compound  symmetry  system  method  result  expt.
3R-niobium disulfide  R3m, No. 160  -  r²SCAN+rVV10  formation energy -1.23 eV/atom  NbS2 (phase not stated): formation enthalpy = -356 kJ/mol, or -1.23 eV/atom (298.15 K)
CaPtGa4  Cmcm  (021) surface  r²SCAN+rVV10  surface energy 1.22 J/m2  -
ScPd2Au  Pmmn, No. 59  (100) surface  r²SCAN+rVV10  work function 4.54 eV  -
Mg3CdSe4  Pm-3m  -  r²SCAN+rVV10  formation energy -1.25 eV/atom  -
Zr5Co4Ni  Cmcm, No. 63  (010) surface  DFT-r2SCAN  work function 3.74 eV  -
SrAg8In4  I4/mmm, No. 139  (101) surface  DFT-r2SCAN  surface energy 0.55 J/m2  -
NaNiIO6  P312, No. 149  -  r²SCAN+U  density 4.62 g/cm³  -
SrMg4Sn2  P4_2/mnm, No. 136  -  DFT-r2SCAN  shear modulus 24 GPa; Young's modulus 61 GPa  -
SrMg5Ge2  Immm, No. 71  -  DFT (LDA)  volume 22.2 Å³/atom  -
Sc2Au2Sn  P4/mbm  -  r²SCAN+rVV10  density 9.96 g/cm³; energy above competing phases 38 meV/atom; cohesive energy 4.72 eV/atom; states at Fermi level 0.34 per eV per atom  -
ordered Hg0.2Cd0.8S  R3m, No. 160  Cd interstitial  r²SCAN+rVV10  change of the cell's net moment with one Cd atom added 0.00 μB  -
YTh5  Cmmm, No. 65  -  DFT-r2SCAN  formation energy 0.04 eV/atom  -